{"formula": "Sr2Zn3As2O2", "sg": "I4/mmm", "case": "(100) surface, 8.1 Å film", "xc": "hybrid DFT (HSE06)", "surface energy [J/m2]": 0.88}
{"formula": "Zr5Ga3", "case": "(101) surface slab, about 7 Å thick, with Al for the outermost Ga", "xc": "HSE12s", "density of states within about 0.2 eV of the Fermi level [states/eV per atom]": 0.924}
{"formula": "Hf2Zr2WC5", "sg": "No. 160", "xc": "DFT-PBEsol", "density of states within about 0.4 eV of the Fermi level [states/eV per atom]": 0.232}
{"formula": "BaMg2", "sg": "P63/mmc", "case": "Sr substituting for Ba, 1 in 12", "xc": "DFT (r2SCAN)", "substitution energy [eV]": 0.00}
{"formula": "AuCu3", "sg": "No. 194", "case": "neutral Cu vacancy defect (VCu), 24-atom cell", "xc": "DFT (LDA)", "density of states within about 0.4 eV of the Fermi level [states/eV per atom]": 0.305}
{"formula": "Mg4ZnS4Se", "sg": "No. 8", "xc": "DFT (r2SCAN)", "volume [Å³/atom]": 22.6}
{"formula": "In5Ga3As4Sb4", "sg": "P1", "case": "neutral As-on-Ga antisite (site 2 of 3), 32-atom cell, from the pure elements", "xc": "DFT (LDA)", "remark": "doubtful: it includes the strain energy of another functional's geometry", "defect formation energy [eV]": 1.24}
{"formula": "Ba2SrInGaSn2", "sg": "No. 1", "xc": "MACE-MPA-0 (machine-learned potential)", "energy of formation [eV/atom]": -0.57}
{"formula": "GaAlBN3", "sg": "No. 9", "case": "neutral Al-on-N antisite (AlN) (site 1 of 3), 36-atom cell, from the pure elements", "xc": "DFT-PBEsol", "defect formation energy [eV]": 8.69}
{"formula": "Sc2IrCo", "sg": "No. 225", "case": "neutral Sc vacancy defect (VSc), 32-atom cell", "xc": "DFT (r2SCAN)", "remark": "doubtful", "net spin moment of the cell [μB]": 4.698}
{"formula": "NaMnSi2O6", "sg": "C2/c", "case": "neutral Mn vacancy, 40-atom cell", "xc": "DFT (r2SCAN)", "calculated widest gap near the Fermi level [eV]": 0.737, "calculated gap between filled and empty levels [eV]": 0.737}
{"formula": "Ca2Zn3Ga4Sn", "sg": "C222", "case": "Ni substituting for Zn (8-fold site), 1 in 9", "xc": "DFT-PBEsol", "density of states within about 0.4 eV of the Fermi level [states/eV per atom]": 0.282}
{"formula": "ordered GaTe0.5S0.5", "sg": "No. 12", "case": "freestanding sheet, 2 layers", "xc": "HSE06+D3", "cleavage energy [J/m2]": 0.18}
{"formula": "Y4Au3Zn", "sg": "P4/mmm", "case": "(110) surface, 12.6 Å film", "xc": "hybrid DFT (HSE06)", "density of states within about 0.2 eV of the Fermi level [states/eV per atom]": 0.585}
{"formula": "2H-Au", "case": "(11-20)-oriented surface, 8.6 Å film", "xc": "mBEEF", "remark": "doubtful", "density of states within about 0.2 eV of the Fermi level [states/eV per atom]": 0.229}
{"formula": "CrPdAu2", "sg": "No. 123", "xc": "vdW-DF2", "density of states within about 0.4 eV of the Fermi level [states/eV per atom]": 0.679, "spin polarisation near the Fermi level [%]": 77.13, "largest spin moment on one atom [μB]": 3.556}
{"formula": "TiNiGe", "sg": "No. 189", "xc": "hybrid DFT (HSE06)", "elastic constant C33 [GPa]": 257.7, "elastic constant C44 [GPa]": 119.0, "Poisson's ratio (Hill average)": 0.290}
{"formula": "CdSnO3", "sg": "No. 11", "case": "(010)-oriented surface, 6.5 Å film", "xc": "DFT (LDA)", "ionization energy [eV]": 6.29}
{"formula": "thoreaulite (Ta2SnO6)", "case": "Fe substitutional on Ta (FeTa), 1 in 8", "xc": "hybrid DFT (HSE06)", "remark": "doubtful", "calculated widest gap near the Fermi level [eV]": 0.574}
{"formula": "YScRhPt", "sg": "P4mm", "case": "(110) surface, 11.7 Å film", "xc": "DFT (r2SCAN)", "work function [eV]": 3.63}
{"formula": "HfZr2Ru3Co3Al3", "sg": "No. 44", "xc": "DFT (r2SCAN)", "mean distance from Zr to its 8 nearest neighbours [Å]": 2.660}
{"formula": "Zr4CN3", "sg": "No. 164", "xc": "DFT-PBEsol", "bulk modulus [GPa]": 253}
{"formula": "Ca2ZnNAs", "sg": "P4/mmm", "case": "Sn substituting for As, 1 in 6", "xc": "DFT (r2SCAN)", "lattice constant a [Å]": 4.935, "lattice constant c [Å]": 3.868, "mean distance from the doped site to its 12 nearest neighbours [Å]": 3.304, "change in volume per atom [%]": 1.960}
{"formula": "ordered Zr1.5Ti1.5Au", "sg": "No. 25", "case": "neutral Zr-on-Au antisite (ZrAu) (site 1 of 2), 32-atom cell, from the pure elements", "xc": "MACE-MPA-0 (machine-learned potential)", "defect formation energy [eV]": 1.81}